Computed values

When a Cl atom (bonded to Si, and to Hf of the surface) of intact adsorbed Si2Cl6 on amorphous HfO2 surface at a coverage of 6.7 OH per nm² (at a coverage of 0.84/nm²) is calculated with HSE06 ΔSCF on r²SCAN+rVV10 geometries (remark: not checked against measurements; one small patch, and a learned potential made the glass; at best metastable, as a reacted form is lower), the Cl 2p3/2 binding energy shift relative to Cl bonded to Si in gas-phase Si2Cl6 is -3.58 eV.